Simulation summary

PbSb<sub>2</sub>Te<sub>4</sub> [R-3m, No. 166] by vdW-DF3-opt2 -> ρ 6.90 g cm⁻³, formation energy with respect to competing phases 7 meV/atom